Simulation summary

Task: estimate the ωB97X-D3(BJ) result for gaseous ZnCl(NSi2H6)⁺ (doublet, cation of: chloro(disilylamido)zinc).
Answer: d(Zn–Cl) 2.049 angstrom, d(Zn–N) 1.901 angstrom and Cl-Zn-N bond angle 180 deg